Simulation summary

Ti3Fe5RuSi3 (Imm2) by r²SCAN → arithmetic mean of the Voigt and Reuss shear moduli 162.8 GPa, VRH Young's modulus 401.8 GPa, ν_VRH 0.234, longitudinal acoustic velocity (polycrystalline average) 8.046 km s⁻¹, S-wave velocity of the polycrystalline material 4.741 km s⁻¹, θ_D from elastic constants 690.6 K
Ag7Al (I4/mmm) by PET-OMat-S (machine-learned potential) → arithmetic mean of the Voigt and Reuss shear moduli 23.29 GPa, VRH Young's modulus 64.37 GPa, elastic stiffness c11 106.0 GPa, elastic stiffness c12 84.13 GPa, elastic stiffness c13 82.55 GPa, elastic stiffness c33 106.0 GPa
V3CrRh20 (Fmm2) by SevenNet-0 (machine-learned potential) → arithmetic mean of the Voigt and Reuss shear moduli 54.76 GPa, VRH Young's modulus 152.8 GPa, max. Γ phonon freq. (computed cell) 219.5 cm-1, energy relative to the composition-weighted average of CrRh5 and VRh5 in their P-62m forms 3.524 meV/atom, ν_VRH 0.396, longitudinal acoustic velocity (polycrystalline average) 5.330 km s⁻¹
Co5GaB2 (Immm) by MACE-MPA-0 (machine-learned potential) → arithmetic mean of the Voigt and Reuss shear moduli 78.31 GPa, VRH Young's modulus 208.9 GPa, ν_VRH 0.334, longitudinal acoustic velocity (polycrystalline average) 6.254 km s⁻¹, S-wave velocity of the polycrystalline material 3.122 km s⁻¹, θ_D from elastic constants 484.5 K
TiAuAl (Cmcm) by GGA-PBEsol → arithmetic mean of the Voigt and Reuss shear moduli 61.55 GPa, VRH Young's modulus 161.7 GPa, ν_VRH 0.314, longitudinal acoustic velocity (polycrystalline average) 4.902 km s⁻¹, S-wave velocity of the polycrystalline material 2.554 km s⁻¹, θ_D from elastic constants 338.0 K
CaMg3F8 (Immm) by HSE → arithmetic mean of the Voigt and Reuss shear moduli 39.94 GPa, VRH Young's modulus 104.2 GPa, energy relative to the composition-weighted average of MgF2 and CaF2 in their P42/mnm forms 32.20 meV/atom, ν_VRH 0.304, longitudinal acoustic velocity (polycrystalline average) 6.871 km s⁻¹, S-wave velocity of the polycrystalline material 3.646 km s⁻¹
Ag2Al6As3PTe4 (Fmm2) by PET-OMat-S (machine-learned potential) → arithmetic mean of the Voigt and Reuss shear moduli 20.95 GPa, VRH Young's modulus 55.60 GPa, max. Γ phonon freq. (computed cell) 387.1 cm-1, energy relative to the composition-weighted average of AgAl3As2Te2 and AgAl3P2Te2 in their P-4m2 forms 0.756 meV/atom, ν_VRH 0.327, longitudinal acoustic velocity (polycrystalline average) 4.294 km s⁻¹
AgRh3Pt5 (Fmm2) by PET-OMAD-S (machine-learned potential) → arithmetic mean of the Voigt and Reuss shear moduli 91.86 GPa, VRH Young's modulus 245.3 GPa, max. Γ phonon freq. (computed cell) 203.4 cm-1, energy relative to the composition-weighted average of Rh4Pt5 and Ag4Pt5 in their I4/mmm forms 51.52 meV/atom, ν_VRH 0.335, longitudinal acoustic velocity (polycrystalline average) 4.592 km s⁻¹
ZnInAl10 (C2/m) by MACE-MPA-0 (machine-learned potential) → arithmetic mean of the Voigt and Reuss shear moduli 20.75 GPa, VRH Young's modulus 57.05 GPa, max. Γ phonon freq. (computed cell) 259.9 cm-1, energy relative to the composition-weighted average of ZnAl5 and InAl5 in their Cmmm forms 9.857 meV/atom, ν_VRH 0.375, longitudinal acoustic velocity (polycrystalline average) 5.346 km s⁻¹
Ag2CdSnTeS2Se (Cm) by PET-OMat-S+D3(BJ) (machine-learned potential) → arithmetic mean of the Voigt and Reuss shear moduli 12.19 GPa, VRH Young's modulus 33.70 GPa, max. Γ phonon freq. (computed cell) 301.6 cm-1, energy relative to the composition-weighted average of Ag2CdSnS3Se and Ag2CdSnTe3Se in their Cm forms 10.73 meV/atom, ν_VRH 0.383, longitudinal acoustic velocity (polycrystalline average) 3.410 km s⁻¹
SrPt2ZnGe (I-4m2) by PET-OMAD-S (machine-learned potential) → arithmetic mean of the Voigt and Reuss shear moduli 21.69 GPa, VRH Young's modulus 60.90 GPa, elastic stiffness c11 142.9 GPa, elastic stiffness c12 71.65 GPa, elastic stiffness c13 96.84 GPa, elastic stiffness c33 133.7 GPa
RuRhZnSn (F-43m) by PET-OMAD-S (machine-learned potential) → arithmetic mean of the Voigt and Reuss shear moduli 85.94 GPa, VRH Young's modulus 223.6 GPa, elastic stiffness c11 281.7 GPa, elastic stiffness c12 139.8 GPa, elastic stiffness c44 97.66 GPa, ν_VRH 0.301
InGaTeS5 (P1) by SevenNet-l3i5+D3(BJ) (machine-learned potential) → arithmetic mean of the Voigt and Reuss shear moduli 9.14 GPa, VRH Young's modulus 23.37 GPa, max. Γ phonon freq. (computed cell) 373.4 cm-1, ν_VRH 0.278, longitudinal acoustic velocity (polycrystalline average) 2.797 km s⁻¹, S-wave velocity of the polycrystalline material 1.550 km s⁻¹
BaPdGe2 (R-3m) by MACE-MPA-0 (machine-learned potential) → arithmetic mean of the Voigt and Reuss shear moduli 20.13 GPa, VRH Young's modulus 54.44 GPa, elastic stiffness c11 112.7 GPa, elastic stiffness c12 59.42 GPa, elastic stiffness c13 35.04 GPa, elastic stiffness c33 82.45 GPa
Mg5AgZn2 (I4/mcm) by PET-OMat-S (machine-learned potential) → arithmetic mean of the Voigt and Reuss shear moduli 20.71 GPa, VRH Young's modulus 53.84 GPa, elastic stiffness c11 75.41 GPa, elastic stiffness c12 30.94 GPa, elastic stiffness c13 35.64 GPa, elastic stiffness c33 52.50 GPa
Si3GeS4Se4 (P1) by SevenNet-l3i5+D3(BJ) (machine-learned potential) → arithmetic mean of the Voigt and Reuss shear moduli 9.15 GPa, VRH Young's modulus 22.83 GPa, max. Γ phonon freq. (computed cell) 554.9 cm-1, energy relative to the composition-weighted average of SiSSe and GeSSe in their P21/c forms 1.638 meV/atom, ν_VRH 0.248
SrPt3Ga2 (P6/mmm) by HSE → arithmetic mean of the Voigt and Reuss shear moduli 69.64 GPa, VRH Young's modulus 178.9 GPa, elastic stiffness c11 225.3 GPa, elastic stiffness c12 77.66 GPa, elastic stiffness c13 94.50 GPa, elastic stiffness c33 269.4 GPa
HfSi3Ge3C7 (Cm) by PET-OMAD-S (machine-learned potential) → arithmetic mean of the Voigt and Reuss shear moduli 107.8 GPa, VRH Young's modulus 270.1 GPa, max. Γ phonon freq. (computed cell) 841.4 cm-1, energy relative to the composition-weighted average of HfSi6C7 and HfGe6C7 in their Imm2 forms 7.953 meV/atom, ν_VRH 0.253, longitudinal acoustic velocity (polycrystalline average) 7.559 km s⁻¹
Zr4NiGa (P4/mcc) by MACE-MPA-0 (machine-learned potential) → arithmetic mean of the Voigt and Reuss shear moduli 35.01 GPa, VRH Young's modulus 94.79 GPa, elastic stiffness c11 156.7 GPa, elastic stiffness c12 100.6 GPa, elastic stiffness c13 78.75 GPa, elastic stiffness c33 146.5 GPa
Sr2CdBiSb (Cmc2_1) by MACE-MPA-0 (machine-learned potential) → arithmetic mean of the Voigt and Reuss shear moduli 15.20 GPa, VRH Young's modulus 38.41 GPa, max. Γ phonon freq. (computed cell) 139.2 cm-1, energy relative to the composition-weighted average of Sr2CdSb2 and Sr2CdBi2 in their Cmc21 forms -1.896 meV/atom, ν_VRH 0.263, longitudinal acoustic velocity (polycrystalline average) 2.818 km s⁻¹
PbBi2O6 (P-31m) by r²SCAN → arithmetic mean of the Voigt and Reuss shear moduli 36.68 GPa, VRH Young's modulus 96.46 GPa, elastic stiffness c11 184.0 GPa, elastic stiffness c12 101.3 GPa, elastic stiffness c13 56.34 GPa, elastic stiffness c33 81.80 GPa
VAgAl2 (P4/mmm) by PET-OMat-S (machine-learned potential) → arithmetic mean of the Voigt and Reuss shear moduli 40.44 GPa, VRH Young's modulus 108.9 GPa, elastic stiffness c11 255.7 GPa, elastic stiffness c12 55.39 GPa, elastic stiffness c13 67.02 GPa, elastic stiffness c33 184.1 GPa
MnFe7 (Cmmm) by MEAM (force field) → arithmetic mean of the Voigt and Reuss shear moduli 81.42 GPa, VRH Young's modulus 210.5 GPa, ν_VRH 0.292, longitudinal acoustic velocity (polycrystalline average) 5.947 km s⁻¹, S-wave velocity of the polycrystalline material 3.222 km s⁻¹, θ_D from elastic constants 470.2 K
Ba3Zn2NiO6 (C2) by r²SCAN → arithmetic mean of the Voigt and Reuss shear moduli 34.86 GPa, VRH Young's modulus 92.88 GPa, maximum local spin moment 1.554 μB, energy relative to the composition-weighted average of BaZnO2 and BaNiO2 in their P3121 forms 7.927 meV/atom, ν_VRH 0.332, longitudinal acoustic velocity (polycrystalline average) 4.903 km s⁻¹